Computed values

According to WC, a two-dimensional crystal of Bi2SSe2 (remark: doubtful) has a CBM depth below vacuum of 5.3 eV.

At the HISS level, AlH6Nd(11-20) surface (R-3m) (6.3 Å thick layer) (remark: doubtful: this k-mesh is coarse for a metal) shows a CBM depth below vacuum of 2.7 eV.

According to LDA, a sheet of HfSn2S3Se3 has a CBM depth below vacuum of 5.8 eV.

According to r2SCAN, the (001) surface of V2TiO5 (Cmcm) (14.6 Å film) has a CBM depth below vacuum of 3.6 eV.

According to HISS+SOC, AlCu2InTe4(100) surface (I-4) (15.2 Å thick layer) has a CBM depth below vacuum of 3.5 eV.

According to HSE06, ordered LaP0.5As0.5(110) surface (P4/mmm) (9.1 Å thick layer) (remark: doubtful: this k-mesh is coarse for a metal) has a CBM depth below vacuum of 3.7 eV.

At the HSE06 level, CN2Zn(110) surface (I-42d) (9.3 Å thick layer) shows a CBM depth below vacuum of 2.4 eV.

At the r2SCAN level, Cs2NaO4V(010) surface (P2_1/m) (6.1 Å thick layer) shows a CBM depth below vacuum of 0.6 eV.

According to HISS, AgGaS4Zn2(100) surface (I-42m) (11.0 Å thick layer) has a CBM depth below vacuum of 4.3 eV.

According to PBEsol+D3(BJ), the (11-20) surface of InAlPSb (P3m1) (8.5 Å film) has a CBM depth below vacuum of 3.7 eV.

According to MGGAC, a sheet of SnGeTe2 (Pmc21) (1 layer) (remark: doubtful) has a CBM depth below vacuum of 3.1 eV.

According to LDA, MgPb2S3(010) surface (Immm) (11.5 Å thick layer) has a CBM depth below vacuum of 3.6 eV.

At the r2SCAN level, the (010) surface of Cd2OS (Cm) (9.7 Å film) shows a CBM depth below vacuum of 4.6 eV.

At the HSE06 level, ordered Sc0.5Al0.5N(100) surface (P4/nmm) (12.3 Å thick layer) shows a CBM depth below vacuum of 2.7 eV.

At the HISS+SOC level, AgBaLaS3(010) surface (P2_1/m) (6.4 Å thick layer) shows a CBM depth below vacuum of 2.5 eV.

According to vdW-DF-C09, Ag2BaS2Se2Sn(100) surface (C2) (12.3 Å thick layer) has a CBM depth below vacuum of 4.2 eV.

At the MGGAC level, AlAsGa2Se3(010) surface (Cm) (5.8 Å thick layer) (remark: doubtful: the cell's symmetry or starting geometry may have kept it from a lower structure) shows a CBM depth below vacuum of 4.4 eV.

At the LDA level, CdK2O2(010) surface (Pbcn) (6.1 Å thick layer) (remark: doubtful: the cells may differ in a second way, such as a distortion that only some of them made, so their differences needn't come from the stated change) shows a CBM depth below vacuum of 1.7 eV.

At the LDA level, B2Ga2InSb5(11-20) surface (R3m) (8.2 Å thick layer) shows a CBM depth below vacuum of 4.4 eV.

At the r2SCAN level, Al2As4Ba2Mg(010) surface (C2/m) (8.1 Å thick layer) shows a CBM depth below vacuum of 3.0 eV.

At the r2SCAN+rVV10 level, ordered ZnSe0.5Te0.5(110) surface (I-42d) (18.6 Å thick layer) shows a CBM depth below vacuum of 3.6 eV.

At the r2SCAN level, the (001) surface of Ni2PtF8 (C2/m) (8.3 Å film) (remark: not the ground state) shows a CBM depth below vacuum of 5.6 eV.

According to PBEsol, the (001) surface of CsAuSe3 (C2/c) (10.6 Å film) has a CBM depth below vacuum of 3.5 eV.

At the LDA level, a neutral vacant Mo site (VMo) (next to 1 S and 5 Se) in a sheet of Mo3S2Se4 (calculated in a cell of 27 atoms) (remark: doubtful) shows a CBM depth below vacuum of 4.9 eV.

According to HSEsol, GaN4PZn2(100) surface (I-4) (11.1 Å thick layer) has a CBM depth below vacuum of 5.0 eV.

At the HSE06 level, AgSSb(100) surface (Pnma) (18.5 Å thick layer) shows a CBM depth below vacuum of 4.2 eV.

According to HISS, AlAs3Ga5N3(10-10) surface (P31m) (5.3 Å thick layer) (remark: doubtful: this k-mesh is coarse for a metal) has a CBM depth below vacuum of 3.9 eV.

At the HSE12 level, a (100) film of KMnF3 (about 9 Å thick, with H for the outermost F) shows a CBM depth below vacuum of 1.3 eV.

At the LDA level, the (100) surface of KHI2 (I4/mcm) (7.9 Å film) shows a CBM depth below vacuum of 1.9 eV.

At the LDA level, Bi2ClInS4(010) surface (C2/m) (5.8 Å thick layer) shows a CBM depth below vacuum of 4.5 eV.

According to PBEsol, BiF4Li(101) surface (I4_1/a) (9.6 Å thick layer) has a CBM depth below vacuum of 2.0 eV.

At the r2SCAN+D4 level, AsGa4N2P(010) surface (Cm) (8.8 Å thick layer) shows a CBM depth below vacuum of 4.5 eV.